Simulation summary

Formula	Space group	Case	Functional	Distance between the film's outermost nuclei other than H [Å]	Shortest distance between two atoms other than H [Å]
SiGe	P63/mmc	(0001) surface, 19.3 Å film, hydrogen-capped	PBEsol	16.72	2.342